Simulation summary

orthorhombic BaRh5P2 [Immm, No. 71] | r2SCAN | density: 9.04 g/cm³ | formation energy with respect to competing phases: 15 meV per atom | E_coh: 5.23 eV per atom | density of states at the Fermi energy: 0.35 per eV per atom
HgBeSe2 [I-42d] | r2SCAN | Debye velocity vD: 2.30 km s⁻¹ | max. P-wave velocity VP over all directions: 4.14 km s⁻¹ | speed of the slowest acoustic mode in its slowest direction: 1.65 km s⁻¹ | polycrystalline acoustic impedance: 26.5 MRayl | Cahill–Watson–Pohl κL,min at T = 300 K: 0.54 W m-1 K-1
trigonal Ge3SiO8 [P3_221, No. 154] | r2SCAN | bulk elastic modulus: 43 GPa
tetragonal LiCrGeO4 [P4_122, No. 91], temperature: 300 | Boltzmann equation in r2SCAN (remark: without scattering by spins) | average κL (r2SCAN, 300 K): 26.64 W m-1 K-1 | smallest principal value of the lattice thermal conductivity tensor at 300 K from the Boltzmann transport equation with r²SCAN: 26.61 W m-1 K-1 | highest-to-lowest directional ratio of lattice thermal conductivity κl at 300 K obtained by solving the BTE with r2SCAN force constants: 1.00